[HSE06] Al6Ru5 [Immm, No. 71]: density of electronic states g(E) within roughly 0.4 eV on either side of the Fermi level = 0.384 states/eV per atom
[revTPSS] Ir3RuS8 [R-3]: density of electronic states g(E) within roughly 0.4 eV on either side of the Fermi level = 0.612 states/eV per atom
[HLE17] Ba2CoNi3P8 [P-4m2]: density of electronic states g(E) within roughly 0.4 eV on either side of the Fermi level = 0.464 states/eV per atom
[r2SCAN] CuLa4O7 [C2/m, No. 12], +0.8% [100] uniaxial strain: density of electronic states g(E) within roughly 0.4 eV on either side of the Fermi level = 0.063 states/eV per atom, strain-induced change in total energy = 0.334 meV/atom, tension-positive uniaxial stress = 1.026 GPa
[r2SCAN] Cr4Mo2NbZrC4 [I4mm, No. 107], pressure: 5 GPa: density of electronic states g(E) within roughly 0.4 eV on either side of the Fermi level = 0.590 states/eV per atom
[r2SCAN] HfGe [Pnma], on the lattice of HfSi: density of electronic states g(E) within roughly 0.4 eV on either side of the Fermi level = 0.228 states/eV per atom, Voigt–Reuss–Hill shear modulus = 94.36 GPa, VRH-averaged elastic modulus E = 242.1 GPa, ν (Hill average) = 0.283, longitudinal wave speed c_L in a polycrystal = 5.030 km/s, polycrystalline transverse sound velocity = 2.767 km/s
[rVV10] Sn3TaSSe7 [P3m1, No. 156]: density of electronic states g(E) within roughly 0.4 eV on either side of the Fermi level = 0.262 states/eV per atom, Voigt–Reuss–Hill shear modulus = 19.40 GPa, VRH-averaged elastic modulus E = 49.43 GPa, c11 = 102.2 GPa, c12 = 31.13 GPa, c13 = 16.54 GPa
[LDA] CoBa2PO6 [Fm-3m, No. 225], AFM, alternating (001) planes: density of electronic states g(E) within roughly 0.4 eV on either side of the Fermi level = 0.408 states/eV per atom, maximum atom-resolved spin moment = 2.633 μB
[LDA] Mn2Ga2Si [P-3m1], no spin: density of electronic states g(E) within roughly 0.4 eV on either side of the Fermi level = 1.267 states/eV per atom
[r2SCAN] Fe4MoTa [P-3m1, No. 164]: density of electronic states g(E) within roughly 0.4 eV on either side of the Fermi level = 0.863 states/eV per atom, degree of spin polarisation around E_F = 8.01 %, maximum atom-resolved spin moment = 2.711 μB
[MS-PBEl] GaAlFe2Cr4 [Pmmn, No. 59], (010)-plane biaxial strain: -1%: density of electronic states g(E) within roughly 0.4 eV on either side of the Fermi level = 0.702 states/eV per atom
[LDA] Hf3Zr2TaN6 [P3m1]: density of electronic states g(E) within roughly 0.4 eV on either side of the Fermi level = 0.284 states/eV per atom
[WC] ZnAl3Au2 [Pn-3m, No. 224] (remark: doubtful): density of electronic states g(E) within roughly 0.4 eV on either side of the Fermi level = 0.353 states/eV per atom
[r2SCAN+D4] LuBaP2O8 [P-3m1, No. 164], (0001)-plane biaxial strain: +2%, cell clamped out of plane: density of electronic states g(E) within roughly 0.4 eV on either side of the Fermi level = 0.809 states/eV per atom, strain-induced change in total energy = 7.355 meV/atom, mean biaxial stress (tension positive) = 3.565 GPa
[HSE06] Co8W2MoTa [P3m1, No. 156] (remark: doubtful: the average over energy may be far from the value at the Fermi level itself, and can even change the other way): density of electronic states g(E) within roughly 0.4 eV on either side of the Fermi level = 0.686 states/eV per atom
[r2SCAN] Fe3Cr5Mn3Si5 [R3m, No. 160] (remark: doubtful: the cells may be in different spin or electronic states, so their differences needn't come from the stated change): density of electronic states g(E) within roughly 0.4 eV on either side of the Fermi level = 0.571 states/eV per atom